First-principles data

Task: estimate the r2SCAN+rVV10 result for monolayer TaOBrI in the NbOI$_2$ structure, Br on the upper side and I on the lower side (energy-minimized from a polar starting model) (remark: not checked against measurements; it has no polar well).
Answer: Ta-O distance (Ta with 6 neighbors) 1.93 Å, shortest Ta-Br distance (Ta with 6 neighbors) 2.59 Å, longest Ta-Br distance (Ta with 6 neighbors) 2.71 Å, shortest Ta-I distance (Ta with 6 neighbors) 2.76 Å and longest Ta-I distance (Ta with 6 neighbors) 2.85 Å